formula & symmetry & functional & remark & bulk modulus [GPa] & experimental value \\
\hline
face-centered cubic Ni & - & PET-OMat-S (machine-learned potential) & - & 207 & bulk modulus 180 GPa (fcc, approximate value) \\
In$_{2}$GaAlP$_{4}$ & P$\bar{4}$2m & MACE-MPA-0 (machine-learned potential) & - & 81 & - \\
Zn$_{2}$TiSiO$_{6}$ & P4/mmm & rigid-ion Morse (force field) & - & 188 & - \\
CdZnGeO$_{4}$ & Pmma & MACE-MPA-0+D3(BJ) (machine-learned potential) & - & 148 & - \\
ScLuBiAlO$_{6}$ & R3 & SevenNet-l3i5 (machine-learned potential) & - & 144 & - \\
In$_{2}$CO & P3m1 & SevenNet-l3i5 (machine-learned potential) & - & 94 & - \\
cubic Rb$_{2}$S & - & PBEsol & - & 18 & - \\
TiO$_{2}$ & P3$_{2}$21 & PBEsol & - & 36 & TiO2 (rutile, P42/mnm): bulk modulus 209 GPa (from high-pressure experiments) \\
ScY$_{2}$AlN$_{4}$ & Cmmm & PET-OMAD-S (machine-learned potential) & - & 172 & - \\
Ca$_{6}$AuGa & C2/m & PET-OMAD-S (machine-learned potential) & - & 24 & - \\
ScGaAl$_{2}$N$_{4}$ & P$\bar{4}$2m & PET-OMat-S (machine-learned potential) & - & 166 & - \\
Sc2Se2Te & I-4m2 & RPBE & doubtful: the cell is unstable against strain in DFT & 47 & - \\